When PbHgSSe (space group P3m1) is calculated with PET-OMat-S (machine-learned potential), the shear modulus (Hill average) is 14.35 GPa, the Young's modulus (Hill average) is 38.47 GPa, the elastic constant C11 is 63.63 GPa, the elastic constant C12 is 28.98 GPa, the elastic constant C13 is 30.29 GPa and the elastic constant C33 is 56.32 GPa.
When Ag₂MgI₄ (space group P-42m) is calculated with DFT (PBEsol), the electron effective mass is 0.23 electron masses.
When CaCuNiP₂ (space group I-4m2) is calculated with hybrid DFT (HSE06), the theoretical band gap is 0.00 eV.
When CsSrCO3F (space group P-6m2) (+1.5% biaxial strain in the (11-20) plane, other dimensions held) is calculated with r²SCAN+D3(BJ)-ATM, the lowest optical phonon at the zone centre (negative if imaginary) is 86.26 cm⁻¹, the mean electronic relative permittivity is 2.420 and the long-wavelength refractive index (mean over directions) is 1.556.
We ran DFT (r2SCAN) on Ru2IrNi2Al5 (space group P4mm) (+3% uniaxial strain along [100]) and found that its volume is 12.9 Å³ per atom.
When Ta₂Pb (space group Cmcm) is calculated with MACE-MPA-0 (machine-learned potential), the shear modulus (Hill average) is 64.10 GPa, the Young's modulus (Hill average) is 172.4 GPa, the Poisson's ratio (Hill average) is 0.345, the longitudinal speed of sound in a polycrystal is 4.125 km/s, the transverse speed of sound in a polycrystal is 2.006 km/s and the elastic Debye temperature is 248.2 K.
When In5Al2As5P2 (space group R3m) is calculated with PBEsol0, the theoretical band gap is 1.60 eV.
We ran mBEEF on LiYSTe (space group P3m1) and found that its electron effective mass is 0.95 electron masses.
When MgPb₂I₆ (space group C2/m) is calculated with PET-MAD-S 1.6+D3(BJ) (machine-learned potential), the shear modulus (Hill average) is 6.78 GPa, the Young's modulus (Hill average) is 17.31 GPa and the Poisson's ratio (Hill average) is 0.276.
When Ga₄PAs₂Sb (space group R3m) is calculated with HISS+SOC, the theoretical band gap is 0.60 eV.
We ran WC on Sc3Se2S (space group Cmcm) (remark: doubtful: it includes the strain energy of another functional's geometry) and found that its energy of mixing from ScS and ScSe in the P63/mmc structure is 9.377 meV/atom.
We ran DFT (PBEsol) on Si₄GeSn₃ (space group R3) and found that its volume is 22.2 Å³ per atom.
When MgSc2Zn (space group P4mm) is calculated with DFT (PBEsol), the elastic Debye temperature is 384.5 K.
We ran r²SCAN+rVV10 on MgHg₃S₂Se₂ (space group R3m) and found that its volume is 26.5 Å³ per atom.
We ran rev-vdW-DF2 on Zr4C2SbTe (space group P-6m2) and found that its formation energy is -0.95 eV per atom.
We ran DFT (PBEsol) on Be2CdZnSe4 (space group P3m1) and found that its theoretical band gap is 1.27 eV.